DFT results

- CHCHCH(O)CHCCC adsorbed on Ru(10-11): rev-vdW-DF2 nearest-neighbour C_ads–Ru_surf distance 2.03 Å, nearest-neighbour O_ads–Ru_surf distance 2.07 Å, nearest-neighbour H_ads–Ru_surf distance 1.92 Å, max. C-C bond length (adsorbate) 1.52 Å, C-O bond length of the adsorbed species 1.47 Å, C-H bond length of the adsorbed species 1.17 Å